First-principles data

formula; case; theory; a_iso(¹⁴N) [MHz]; ¹⁴N anisotropic hyperfine constant b (A∥ = a + 2b) [MHz]; net spin within the atom's Voronoi cell [electrons]
w-aluminum nitride; Ti–Ca defect pair (Ti(Al)–Ca(Al)), charge -1, spin 1/2, about Cs symmetry, nucleus: N with 3 Al at 1.86 to 1.87 Å and 1 Ti at 2.05 Å, 2.05 Å from the atom with the most spin; PBEsol on HSE06 geometries; -3.36; 1.28; 0.036